DFT results

According to HSE06 + transition-state theory with r2SCAN prefactors, hydrogen interstitial in low-density a-InGaZnO₄ with a density of 5.53 g cm⁻³ (168-atom cell, configuration 6) (remark: a learned potential made the glass; the activation energy is too high, to judge by measurements) has a log10 D (cm²/s) at 100 °C, q = +1 of -19.9, a log10 D (cm²/s) at 200 °C, q = +1 of -16.3, a log10 D (cm²/s) at 300 °C, q = +1 of -14.0 and a log10 D (cm²/s) at 400 °C, q = +1 of -12.4.